Calculated properties

According to r²SCAN+rVV10 with HSE06 band edges, interstitial Li in PtS2 (space group R-3m) (in the growth that favours it most) has a formation energy with Fermi level in mid gap of 0.51 eV.

At the r²SCAN with HSE06 band edges level, a vacancy on the oxygen sublattice (V(O)) in rhombohedral CaMg₃(CO₃)₄ (space group R32) (18f site at (0.01, 0.21, 0.18), most favorable growth conditions for the defect) (remark: further charges may be stable) shows a formation energy with Fermi level at valence band top (charge +2) of -2.62 eV, a formation energy with Fermi level at valence band top (charge +1) of -0.04 eV, a formation energy with Fermi level at valence band top (charge 0) of 2.48 eV, a formation energy with Fermi level at valence band top (charge -1) of 8.26 eV and a formation energy with Fermi level at valence band top (charge -2) of 14.75 eV.

According to r²SCAN+rVV10 with HSE06 band edges, indium on the cadmium site (In(Cd)) in tetragonal Ag₂CdSiSe₄ (space group I-42m) (defect formation energy minimized over growth conditions) (remark: further charges may be stable) has a formation energy with Fermi level at valence band top (charge +1) of -0.31 eV and a formation energy with Fermi level at valence band top (charge -1) of 2.28 eV.

At the r²SCAN+rVV10 with HSE06 band edges level, nitrogen on the tellurium site (N(Te)) in monoclinic CdZnTe₂ (space group Cm) (Wyck. 2a, frac. coords. 0.68 0 0.53, most defect-favoring growth limit) shows a formation energy with Fermi level at valence band top (charge +1) of 3.69 eV, a formation energy with Fermi level at valence band top (charge 0) of 2.99 eV and a formation energy with Fermi level at valence band top (charge -1) of 3.04 eV.